DFT results

Task: estimate the r2SCAN+rVV10 result for a surface Ag atom (bonded to 9 Ag, and to Cl of the adsorbate; level with the adsorbate-free surface's top heavy atom; one of 7 alike) beside the adsorbed product of the step MoCl5 → MoCl4* + Cl* on clean Ag(111) surface (adsorption density 0.87 nm⁻²) (remark: may be in another magnetic state; the product may have lower forms).
Answer: shortest Ag–Ag bond length 2.82 angstrom, maximum Ag–Ag bond length 3.02 angstrom and distance from surface Ag to the bonded Cl atom of the adsorbate 2.60 angstrom